DFT results

Ba2PtGe (space group P21/m); DFT (r2SCAN); average Bader volume of Ba: 30.3 Å3; average Bader volume of Pt: 34.7 Å3; average Bader volume of Ge: 31.9 Å3
AlSe (space group C2/m); r²SCAN+rVV10 shifted to the HSE06 gap; computed offset of the absorption onset above the band gap: 0.43 eV; photon energy hν at the 10 per micron onset of direct absorption: 3.19 eV; direct absorption coefficient at 589 nm: 0.00 per μm; limiting efficiency of a 0.5-micrometre-thick solar cell based on the direct absorption spectrum: 8.1 %